First-principles data

* a shorted capacitor of polar (Pca21) ZrO2 (001) between Mo(110) electrodes, 8 cation planes thick, bcc Mo strained to fit the film, abrupt single-domain model, polarization counted from cubic fluorite, with 1/2 F added for each outermost cation at its top interface, polarized away from the top interface, at the interface that the polarization points away from: r2SCAN+rVV10 (remark: not checked against measurements) areal density of Zr(film)–Mo(electrode) contacts 21.3 per nm², minimum Zr(film)–Mo(electrode) interatomic distance d_min 3.13 Å, mean contact distance d(Zr_film–Mo_electrode) 3.49 Å